Computed values

formula	symmetry	method	energy relative to anatase [meV/atom]
rutile TiO2	P42/mnm	GGA-PBE	31.13